Calculated properties

Within HISS, Zn on Hf's site near the interface of amorphous HfO2 on amorphous InGaZnO4 (5.5 Å into the amorphous HfO2 from interface 2, at a site bonded to 7 O) (remark: one site in one model; a metastable level in HSE06; the same calculation in HSE06 missed its lab check) is found to have a (-1/-2) charge transition level above the a-InGaZnO₄ VBM of 1.67 eV.
N replacing O near the amorphous SiO₂/amorphous InGaZnO₄ interface (structural model 2) (within non-crystalline InGaZnO₄, 3.5 Å from interface no. 2) was studied in TASK (remark: one site in one model; the glass itself may hold the carrier; the same calculation in HSE06 missed its lab check), where its (0/-1) charge transition level above the a-InGaZnO₄ VBM equals 0.56 eV.
V_O with added N near the a-Al₂O₃/a-InGaZnO₄ interface (within non-crystalline InGaZnO₄, 0.7 Å from interface no. 2) was studied in HISS (remark: one site in one model; the passivant doesn't stay bonded at the defect; includes a wider rearrangement of the stack; an unsure charge correction; its depth differs with its charge; the same calculation in HSE06 missed its lab check), where its (+5/+1) charge transition level above the a-InGaZnO₄ VBM equals 2.15 eV.